a regular O atom near the interface of Al2O3 on As-terminated In0.5Ga0.5As(001), 1.5 Å into the amorphous Al2O3 from interface 1, the upper As-terminated (001) face of In0.5Ga0.5As against Al2O3, total charge +1, reaction: H in a bond of the channel → H on the interface's O / DFT-HSE06 (remark: one path at one site in one model; an end point may not be fully relaxed; more than one step, with one saddle converged; not checked against measurements) / reverse barrier 0.97 eV
Si dangling bond back-bonded to three O atoms near the interface of SiO2 on Si0.75Ge0.25(001) strained to Si, 3.6 Å into the amorphous SiO2 from interface 2, total charge 0, reaction: Si• + NH3 → Si-NH2 + H / DFT-HSE06 (remark: one path at one site in one model; the bonds that change differ from those named; more than one step, with one saddle converged; the products have a lower arrangement; not checked against measurements) / reverse barrier 0.20 eV